First-principles data

Calculations on WCrCoCaSe$_{6}$ (space group P1, triclinic) with r²SCAN (remark: the magnetic order is undecided) yield a largest atomic moment of 2.97 μB, a magnetisation of 0.07 T, a size of the spin polarisation at Fermi level of 40 % and a lead of parallel spins over the best other order of -13 meV per magnetic atom.
Calculations on MnFe$_{2}$In$_{3}$O$_{9}$ (manganese iron indium oxide) (space group Cmcm, orthorhombic) with r2SCAN+U yield a largest atomic moment of 3.85 μB, a magnetisation of 0.26 T and a lead of parallel spins over the best other order of -177 meV per magnetic atom.
With r2SCAN+U, we obtain for CoGaNbO6 (space group P212121) a largest atomic moment of 1.10 μB, a magnetisation of 0.00 T and a lead of parallel spins over the best other order of -9 meV per magnetic atom.
With r2SCAN+U, we obtain for CoZrRuO$_{6}$ (cobalt zirconium ruthenium oxide) (space group P$\bar{3}$1c, trigonal) a largest atomic moment of 1.44 μB, a magnetisation of 0.00 T and a lead of parallel spins over the best other order of -97 meV per magnetic atom.
With r2SCAN+rVV10, we obtain for MnRu$_{2}$Se$_{5}$ (manganese ruthenium selenide) (space group C2/m, monoclinic) (remark: the magnetic order is undecided) a largest atomic moment of 3.23 μB, a magnetisation of 0.22 T, a size of the spin polarisation at Fermi level of 84 % and a lead of parallel spins over the best other order of 3 meV per magnetic atom.
With r²SCAN, we obtain for Fe2Ga2Ge3 (space group C222) (remark: the magnetic order is undecided) a largest atomic moment of 2.79 μB, a magnetisation of 0.48 T, a size of the spin polarisation at Fermi level of 33 % and a lead of parallel spins over the best other order of 0.0 meV per magnetic atom.
With r²SCAN, we obtain for SrCu$_{2}$F$_{6}$ (strontium copper fluoride) (space group C2/m, monoclinic) a largest atomic moment of 0.77 μB, a magnetisation of 0.00 T and a lead of parallel spins over the best other order of -4 meV per magnetic atom.
Calculations on Ba$_{3}$Nb$_{2}$Mo$_{2}$O$_{12}$ (barium niobium molybdenum oxide) (space group Fdd2, orthorhombic) with r²SCAN yield a largest atomic moment of 0.78 μB, a magnetisation of 0.00 T, a size of the spin polarisation at Fermi level of 0.00 % and a lead of parallel spins over the best other order of -48.7 meV per magnetic atom.
Calculations on In3NbS6 (space group P1) with r2SCAN+rVV10 (remark: the magnetic order is undecided) yield a largest atomic moment of 0.43 μB, a magnetisation of 0.00 T and a lead of parallel spins over the best other order of -1 meV per magnetic atom.
With r²SCAN, we obtain for TaTcO$_{4}$ (tantalum technetium oxide) (space group I4$_{1}$md, tetragonal) a largest atomic moment of 1.05 μB, a magnetisation of 0.00 T and a lead of parallel spins over the best other order of -178 meV per magnetic atom.
Calculations on Mg$_{7}$Mo$_{2}$O$_{10}$ (magnesium molybdenum oxide) (space group C2/m, monoclinic) with r2SCAN+U yield a largest atomic moment of 1.65 μB, a magnetisation of 0.00 T and a lead of parallel spins over the best other order of -368 meV per magnetic atom.
With r²SCAN, we obtain for Mn$_{3}$GaB (manganese gallium boride) (space group Pm$\bar{3}$m, cubic) a largest atomic moment of 3.03 μB, a magnetisation of 1.72 T, a size of the spin polarisation at Fermi level of 16 % and a lead of parallel spins over the best other order of 54 meV per magnetic atom.
Calculations on PdPt2Au (space group R-3m) with r²SCAN (remark: the magnetic order is undecided) yield a largest atomic moment of 0.27 μB, a magnetisation of 0.11 T, a size of the spin polarisation at Fermi level of 19 % and a lead of parallel spins over the best other order of 0.0 meV per magnetic atom.
With r2SCAN+U, we obtain for CoF$_{3}$ (cobalt fluoride) (space group C2/m, monoclinic) a largest atomic moment of 3.10 μB, a magnetisation of 0.00 T and a lead of parallel spins over the best other order of -158 meV per magnetic atom. In experiments on CoF3 (rhombohedral VF3 type, R-3c), the ordered moment is 4.4 μB (for Co, neutron diffraction).
With r2SCAN+rVV10, we obtain for Y$_{2}$FeS$_{4}$ (yttrium iron sulfide) (space group Pnma, orthorhombic) a largest atomic moment of 3.45 μB, a magnetisation of 0.00 T and a lead of parallel spins over the best other order of -8 meV per magnetic atom.
With HSE06, we obtain for ZrV$_{2}$O$_{5}$ (zirconium vanadium oxide) (space group Cmcm, orthorhombic) a largest atomic moment of 1.50 μB, a magnetisation of 0.00 T and a lead of parallel spins over the best other order of -16 meV per magnetic atom.
With r2SCAN+rVV10, we obtain for FeS (iron sulfide) (space group I$\bar{4}$m2, tetragonal) a largest atomic moment of 3.08 μB, a magnetisation of 0.00 T and a lead of parallel spins over the best other order of -264.7 meV per magnetic atom. Experimentally, FeS (hexagonal) has an ordered moment of 4 μB (for Fe, neutron diffraction).
With PBEsol, we obtain for LiTi2Co2Rh4InSn2 (space group I4/mmm) a largest atomic moment of 0.95 μB, a magnetisation of 0.13 T, a size of the spin polarisation at Fermi level of 20 % and a lead of parallel spins over the best other order of 24 meV per magnetic atom.
With r2SCAN+rVV10, we obtain for MgMnFeS3 (space group P4/nmm) a largest atomic moment of 4.35 μB, a magnetisation of 0.00 T, a size of the spin polarisation at Fermi level of 0.00 % and a lead of parallel spins over the best other order of -172 meV per magnetic atom.
Calculations on Y2Fe14Co3 (space group R-3m) with r²SCAN yield a largest atomic moment of 2.96 μB, a magnetisation of 1.87 T, a size of the spin polarisation at Fermi level of 39 % and a lead of parallel spins over the best other order of 137 meV per magnetic atom.
With r²SCAN, we obtain for MgTi$_{2}$V$_{2}$N$_{5}$ (magnesium titanium vanadium nitride) (space group C2/m, monoclinic) a largest atomic moment of 1.30 μB, a magnetisation of 0.00 T, a size of the spin polarisation at Fermi level of 0.00 % and a lead of parallel spins over the best other order of -175 meV per magnetic atom.
Calculations on Li$_{2}$NbO$_{3}$ (lithium niobium oxide) (space group R$\bar{3}$c, rhombohedral) with r²SCAN yield a largest atomic moment of 0.52 μB, a magnetisation of 0.21 T, a size of the spin polarisation at Fermi level of 100 % and a lead of parallel spins over the best other order of 36 meV per magnetic atom.
With r2SCAN+U, we obtain for FeMoF6 (space group Pmn21) a largest atomic moment of 4.09 μB, a magnetisation of 0.00 T and a lead of parallel spins over the best other order of -66 meV per magnetic atom.
Calculations on intermetallic V$_{2}$Ni (space group I4/mmm, tetragonal) with r²SCAN yield a largest atomic moment of 0.97 μB, a magnetisation of 0.00 T, a size of the spin polarisation at Fermi level of 0.00 % and a lead of parallel spins over the best other order of -21.9 meV per magnetic atom.